Simulation summary

Formula & Space group & Case & Theory & Remark & Result \\
\hline
amorphous La–O (40 at.% La and 60 at.% O) & - & C at the La position, averaged over sites & DFT (r2SCAN) & the same calculation in HSE06 failed its lab check; a learned potential made the glass & transition level above valence band (+1/0) 3.33 eV; transition level above valence band (0/-1) 1.86 eV; transition level above valence band (+1/-1) 2.59 eV \\
Ca$_{4}$GeP$_{4}$ & P4$_{2}$/nmc, #137 & C at the P position & hybrid DFT (HSE06) & - & transition level above valence band (0/-1) 0.62 eV; transition level below conduction band (0/-1) 0.19 eV \\